DFT results

Mn2WF7 (space group C2/m) by LDA with spin-orbit coupling in second variation -> anisotropy constant K in LDA 4.48 MJ/m³, anisotropy energy per magnetic atom in LDA 1.448 meV, orbital moment of the most magnetic atom in LDA 0.014 μB